At the HSE06 + spin-orbit coupling level, Mg5Sb4Sr in P-3m1, #164 shows an intrinsic Seebeck coefficient at 600 K of -153 uV/K and an intrinsic Seebeck coefficient at 900 K of -156 uV/K.

According to r²SCAN+rVV10, the Au (001)/C (110) (diamond type) interface (remark: this method failed its lab check) has a contact angle (CA) of 54 deg.

According to r²SCAN+U, B4EuO7 in Pmn2_1, #31 has a mean-field transition temperature TMF of 1.1 K, a Curie–Weiss temperature of 1.1 K, a spin-wave bandwidth of 0.15 meV and a Dsw of 0.37 meV Å².

At the DFT-r2SCAN level, CdO7S2 in P2_1/c, #14 (temperature: 300 K) shows a four-phonon share of heat-carrying phonon scattering in per cent of 7 and a coherences' conductivity κC as a percentage of total lattice thermal conductivity of 26.

At the r²SCAN + spin-orbit coupling level, TiMn3Ga2C2 in P3m1 shows a MAE per unit volume of 0.0099 MJ/m³ and an E_MAE of 0.0019 meV per magnetic atom.

According to DFT-r2SCAN, AuC2Sc4Zn in P-6m2, #187 has a main component Vzz of the EFG tensor at Au of -5.01 ×10²¹ V/m², an Au quadrupolar asymmetry parameter ηQ of 0.00, a magnitude of CQ(Au) of 66.3 MHz and a position of the highest-frequency peak in the gold NQR spectrum of 33.1 MHz.

At the r²SCAN shifted to the HSE06 gap level, FeFr3H6 in Fm-3m, #225 shows a threshold energy for direct absorption of 10 per micrometer of 5.88 eV, a coefficient of direct absorption for 589 nm light of 0.00 per μm and an ideal PCE at 0.5 μm absorber thickness (direct transitions only) of 1.5 %.

According to r²SCAN+rVV10, Au-197 Mossbauer data on As2Au3K2Rb in R-3m, #166 has an Au Mössbauer ΔEQ of -4.74 mm/s, a main component Vzz of the EFG tensor at Au of -44.5 ×10²¹ V/m² and an Au quadrupolar asymmetry parameter ηQ of 0.15.